Computed values

Compound, Space group, System, Functional, Remark, Result
UOs2, P63/mmc, "(10-10) surface, 14.0 Å film", BEEF-vdW, -, N(E) within ~0.2 eV of EF 1.951 states/eV per atom
MnPt₃Cu (001) surface, Cmcm, thickness t = 7.7 Å, DFT (PBEsol), not the ground state, surface energy per unit area 2.28 J/m²